Computed values

Task: estimate the DFT (PBEsol) result for tungsten trisulfide (WS₃) (P4/nmm, #129).
Answer: elastic constant C11 99.55 GPa, elastic constant C12 53.12 GPa, elastic constant C13 6.88 GPa, elastic constant C33 10.38 GPa and elastic constant C44 -0.60 GPa

Task: estimate the HSE06 hybrid DFT result for a neutral Mg vacancy in MgAuSb (I-4m2) (under -2% of biaxial strain in the (001) plane, 24-atom cell).
Answer: density of states within about 0.4 eV of the Fermi level 0.142 states/eV per atom

Q: What does vdW-DF3-opt2 give for the (100) facet of germanium telluride (GeTe) (P4/m, #83) (t_film = 11.1 Å)?
A: The ionization energy is 4.70 eV.

Task: estimate the HSE06 hybrid DFT result for Li₂AlGaSe₄ (C2, #5).
Answer: theoretical band gap 3.60 eV

Q: What does r2SCAN meta-GGA give for a neutral Ag_Ga center (site 1 of 2) in Ag₁₂Ga₃Sn (P4/mmm, #123) (supercell size: 32 atoms)?
A: The mean outward shift of the defect site's first shell of neighbours is 0.016 Å and the largest shift of a host atom is 0.035 Å.

Q: What does WC give for a neutral Ga vacancy in LaNiGa (P63/mmc) (24-atom cell)?
A: The density of states within about 0.4 eV of the Fermi level is 0.945 states/eV per atom.

Q: What does HSEsol give for Cs₂CaF₄ (I4/mmm, #139)?
A: The theoretical band gap is 7.95 eV.

Task: estimate the HSE06 hybrid DFT result for Ba₃Zn₂P₄ (C2/m, #12).
Answer: theoretical band gap 0.21 eV

Task: estimate the vdW-DF-C09 result for Co₅Ag₃ (Cmmm, #65).
Answer: density of states within about 0.4 eV of the Fermi level 1.254 states/eV per atom, spin polarisation near the Fermi level -75.71 % and largest spin moment on one atom 1.677 μB

Q: What does HSE06 hybrid DFT give for a neutral V_Ni center in PtNiGe (P4/nmm, #129) (supercell size: 24 atoms)?
A: The density of states within about 0.4 eV of the Fermi level is 0.134 states/eV per atom.

Q: What does r2SCAN+rVV10 give for a neutral La interstitial in La3CuO6 (Cmc21) (40-atom cell)?
A: The net spin moment of the cell is 5 μB and the largest spin moment on one atom is 0.876 μB.

Q: What does r2SCAN+rVV10 give for a Si_Sb center (site 4 of 5) in InSb₅Te₉ (P3m1, #156) (6.67% Si substitution) (remark: doubtful: the moment doesn't fit the electron count, so bands are partly filled on this k-mesh)?
A: The net spin moment of the cell is 0.723 μB and the largest spin moment on one atom is 0.102 μB.

Task: estimate the r2SCAN meta-GGA result for a neutral V_Zn center in Sc₃Cu₂Zn (P3̄m1, #164) (supercell size: 36 atoms).
Answer: density of states within about 0.4 eV of the Fermi level 0.743 states/eV per atom

Q: What does PET-OMat-S (machine-learned potential) give for Ru₂Ni (Cmcm, #63) (remark: without LO-TO splitting)?
A: The highest zone-center phonon frequency is 259 cm-1.

Task: estimate the r2SCAN+rVV10 result for Hf substituting for Zr in ZrHg (P4/mmm) (1 in 16).
Answer: density of states within about 0.4 eV of the Fermi level 0.886 states/eV per atom

Task: estimate the DFT (PBEsol) result for a neutral S_Ni center (site 1 of 2) in Ni₂GaS₃ (Cc, #9) (36-atom supercell, referenced to the pure elements).
Answer: formation energy 1.75 eV